Simulation summary

amorphous SiO2 with 4.1 OH per nm², reaction O-H* + O-GeMe3* → (O)2GeMe2* + CH4 (later ligand exchange; following O-H* + GeMe4 → O-GeMe3* + CH4; the grafted Ge is bonded to one O of the surface), 1.45 nm² cell
functional: r²SCAN+rVV10
remark: one patch of a glass that a learned potential made
highest occupied level of the slab (before the step, relative to vacuum): -7.37 eV
lowest unoccupied level of the slab (before the step, relative to vacuum): -1.54 eV
change in the cell's outward dipole (at the transition state, from the surface before the step): 0.67 e Å

hydrogen-terminated silicon (111) with one Si-H bond per top-layer atom, etch step (*Si)GeF3 → *SiF + GeF2(g) (GeF2 leaving), cell area 1.15 nm²
functional: r²SCAN+rVV10
remark: its k-points omit Γ, so the gap may be too wide
highest occupied level of the slab (after the step, with any gaseous product gone, relative to vacuum): -5.25 eV

β-Si3N4(0001) terminated with 6.0 NH2 and 6.0 NH groups per nm², reaction N-H* + Al(OMe)3 → N-Al(OMe)2* + MeOH (first ligand exchange), cell area 1.50 nm²
functional: r²SCAN+rVV10
highest occupied level of the slab (before the step, relative to vacuum): -4.24 eV
lowest unoccupied level of the slab (before the step, relative to vacuum): -0.54 eV
highest occupied level of the slab (after the step, with any gaseous product gone, relative to vacuum): -4.49 eV
lowest unoccupied level of the slab (after the step, with any gaseous product gone, relative to vacuum): -0.80 eV

Cl-terminated Si0.5Ge0.5(100)-(2×1) with one Cl per dimer atom, etch step (*Ge)GeCl3 + H(g) → *Ge• + GeHCl3(g) (H• breaking the last Ge-Ge back bond; once the site has reacted with 2 Cl2), at a site with one Ge that starts bonded to Cl at 2.17, Cl at 2.17, Cl at 2.19 and Ge at 2.57 Å, whose 2.57 Å bond breaks, 1.22 nm² cell
functional: r²SCAN+rVV10
remark: includes the strain of a crowded layer; its k-points omit Γ, so the gap may be too wide; may include the relief of strain in an etched pit; one random arrangement of the alloy
highest occupied level of the slab (after the step, with any gaseous product gone, relative to vacuum): -5.83 eV
lowest unoccupied level of the slab (after the step, with any gaseous product gone, relative to vacuum): -5.03 eV

Ge(100)-(2×1):F with one F per dimer atom, etch step Br2(g) → Br (on a further Ge and a further Ge) + Br (on the site's own Ge), with the surface's Ge-Ge parted, and Ge-F formed (the first reaction of Br2 near the Ge-Ge back bond of (*Ge)2GeF2; once the site has reacted with 1 F2), cell area 1.28 nm²
functional: r²SCAN+rVV10
remark: its k-points omit Γ, so the gap may be too wide
highest occupied level of the slab (before the step, relative to vacuum): -7.32 eV
lowest unoccupied level of the slab (before the step, relative to vacuum): -5.96 eV

hydroxyl-covered α-phase Al2O3(1-102), terminal OH 4.1 nm⁻², bridging OH 4.1 nm⁻², etch step HCl(g) → Cl (on 1 Al) + H (on 1 OH) (HCl splitting its H-Cl bond, starting over Al and O), cell area 1.22 nm²
functional: r²SCAN+rVV10
highest occupied level of the slab (before the step, relative to vacuum): -6.53 eV
lowest unoccupied level of the slab (before the step, relative to vacuum): -1.34 eV
change in the cell's outward dipole (with the products adsorbed, from the surface before the step): -0.03 e Å